{"compound": "Rh3Pd", "space_group": "P4/mmm", "system": "(110) surface, 7.6 Å film", "method": "GAM", "remark": "doubtful", "DOS within ~0.2 eV of EF [states/eV per atom]": 2.020}
{"compound": "Mg2Sc3Ag3", "space_group": "P-1", "system": "neutral Ag-on-Sc antisite (next to 6 Ag, 4 Mg and 4 Sc), 32-atom cell", "method": "WC", "DOS within ~0.4 eV of EF [states/eV per atom]": 0.806}
{"compound": "Ca₃LaTi₄O₁₂", "space_group": "No. 6", "system": "N substitutional on O (site 4 of 8), on 1 of 24 sublattice sites", "method": "HSE", "DOS within ~0.4 eV of EF [states/eV per atom]": 0.138}
{"compound": "Zr₈Ge₂C₃N₃", "space_group": "No. 164", "system": "neutral Ge-on-N antisite (site 2 of 2), 48-atom host supercell, chemical potentials taken from the elemental phases", "method": "r²SCAN", "defect formation enthalpy ΔHf [eV]": 4.6}
{"compound": "Cs₂KRhCl₆ (110)", "space_group": "No. 225", "system": "slab thickness = 11.2 Å", "method": "GGA-PBEsol", "surface energy [J/m2]": 0.2}
{"compound": "InNiF₆", "space_group": "No. 148", "system": "Pb substitutional on In, on 1 of 4 sublattice sites", "method": "LDA", "net spin magnetization integrated over the cell [μB]": 4.999, "highest spin moment of any atom [μB]": 1.016}
{"compound": "Co2AuCuSn4", "space_group": "P-3m1", "system": "(10-10) surface, 3.5 Å film", "method": "HISS", "remark": "doubtful", "net magnetization [μB/atom]": 0.5}
{"compound": "ordered PtSSe₀.₂₅Te₀.₇₅", "space_group": "No. 8", "method": "HSE", "theoretical gap between the highest occupied and lowest unoccupied levels [eV]": 0.000}
{"compound": "Hf₂Zr₃C₂N₃ (001)", "space_group": "No. 139", "system": "slab thickness = 11.4 Å", "method": "r²SCAN", "average nearest-neighbour interatomic distance [Å]": 2.215, "height difference between the highest and lowest nuclei in the film [Å]": 9.198, "shortest interatomic distance [Å]": 2.135}
{"compound": "Ru3IrNiAl5", "space_group": "P4mm", "system": "Au substituting for Ni, 1 in 4", "method": "HSE12s", "DOS within ~0.4 eV of EF [states/eV per atom]": 0.255}
{"compound": "Zr₃RuRh₂", "space_group": "No. 123", "system": "Pd substitutional on Ru, on 1 of 4 sublattice sites", "method": "LDA", "DOS within ~0.4 eV of EF [states/eV per atom]": 0.869}
{"compound": "ordered Mg₀.₄Cd₀.₆Se₀.₄Te₀.₆ (010)", "space_group": "No. 44", "system": "slab thickness = 4.5 Å", "method": "HSE", "average nearest-neighbour interatomic distance [Å]": 2.629, "height difference between the highest and lowest nuclei in the film [Å]": 3.171, "shortest interatomic distance [Å]": 2.491}
{"compound": "Sb2CrS6", "space_group": "C2/m", "method": "OFR2", "net magnetization [μB/atom]": 0.3}
{"compound": "Mg₂La₃Ga₉", "space_group": "No. 12", "system": "neutral Ga monovacancy (12-fold site), 28-atom host supercell, chemical potentials taken from the elemental phases", "method": "PET-MAD-S 1.6 (machine-learned potential)", "defect formation enthalpy ΔHf [eV]": 1.1}
{"compound": "Pd₂Cu₃", "space_group": "No. 12", "system": "Li substitutional on Pd, on 1 of 12 sublattice sites", "method": "AM05", "DOS within ~0.4 eV of EF [states/eV per atom]": 0.377}
{"compound": "LaYBC₂ (100)", "space_group": "No. 107", "system": "slab thickness = 7.5 Å", "method": "r2SCAN+SOC", "remark": "doubtful: the cells may differ in a second way, such as a distortion that only some of them made, so their differences needn't come from the stated change", "surface energy [J/m2]": 1.4}
{"compound": "Ta₆WMo₅", "space_group": "No. 12", "system": "Ti substitutional on Mo (site 3 of 3), on 1 of 10 sublattice sites", "method": "GGA-PBEsol", "cell parameter a [Å]": 7.839, "cell parameter along the b axis [Å]": 13.58, "unit cell dimension c [Å]": 4.531, "average bond length at the dopant site (8 nearest neighbors) [Å]": 2.804, "per-atom volume change ΔV/V0 [%]": 0.336}
{"compound": "In₂Te₃", "system": "Al substitutional on In (site 1 of 2) in a sheet, on 1 of 14 sublattice sites", "method": "GGA-PBEsol", "cell parameter a [Å]": 4.331, "cell parameter along the b axis [Å]": 4.334, "geometric thickness (center to center of the outermost atoms) [Å]": 7.489, "average bond length at the dopant site (4 nearest neighbors) [Å]": 2.646, "per-atom area change ΔA/A0 [%]": 2.333}
{"compound": "Mg₃CrPt₁₂", "space_group": "No. 123", "method": "PBEsol+DMFT", "largest screened d-shell local moment in the paramagnetic phase [μB]": 3.601, "largest instantaneous d-shell magnetic moment [μB]": 3.833}
{"compound": "Co2NiSi3", "space_group": "P-3m1", "method": "r2SCAN+rVV10", "mean atomic volume [Å^3/atom]": 10}
{"compound": "Co4Ga3Al", "space_group": "P4/mmm", "system": "(110) surface, 4.0 Å film", "method": "HSE", "DOS within ~0.2 eV of EF [states/eV per atom]": 0.234, "DOS spin polarization near EF [%]": 24.01, "highest spin moment of any atom [μB]": 1.742}
{"compound": "L12 TbTl₃", "method": "GGA-PBEsol", "remark": "not the ground state; doubtful: the average over energy may be far from the value at the Fermi level itself, and can even change the other way", "DOS within ~0.2 eV of EF [states/eV per atom]": 2.156}
{"compound": "ZrSnS₃Te", "space_group": "No. 8", "method": "MVS", "theoretical Eg [eV]": 0.0}
{"compound": "IrIn₆", "space_group": "No. 123", "system": "Mg substitutional on In (site 1 of 3), on 1 of 24 sublattice sites", "method": "HSE", "DOS within ~0.4 eV of EF [states/eV per atom]": 0.355}
{"compound": "CrIrNi", "system": "(010) film, about 8 Å thick (on the ordered crystal's own axes), with W for the outermost Cr", "method": "HSE", "theoretical Eg [eV]": 0.0}
{"compound": "CaCu₂GeSe₄ (100)", "space_group": "No. 121", "system": "slab thickness = 6.1 Å", "method": "HSE", "surface energy [J/m2]": 0.6}
{"compound": "BaCu₂P₄", "space_group": "No. 139", "method": "SOGGA", "mean atomic volume [Å^3/atom]": 18}
{"compound": "Sr₂CuO₂ClI (100)", "space_group": "No. 107", "system": "slab thickness = 4.0 Å", "method": "r²SCAN", "DOS within ~0.2 eV of EF [states/eV per atom]": 0.200}
{"compound": "RhPt₃ (100)", "space_group": "No. 139", "system": "slab thickness = 7.8 Å", "method": "GGA-PBEsol", "surface energy [J/m2]": 2.3}
{"compound": "Sr₃Ga₂O₆ (101)", "space_group": "No. 139", "system": "slab thickness = 7.6 Å", "method": "SevenNet-l3i5 (machine-learned potential)", "surface energy [J/m2]": 0.7}
{"compound": "Ir2Rh", "space_group": "Immm", "system": "(001) surface, 12.1 Å film", "method": "optB86b-vdW", "vacuum work function [eV]": 5.1}
{"compound": "ordered Ga₀.₄Al₀.₆P₀.₂As₀.₈", "space_group": "No. 160", "method": "SCAN+rVV10", "theoretical min. direct gap [eV]": 1.417}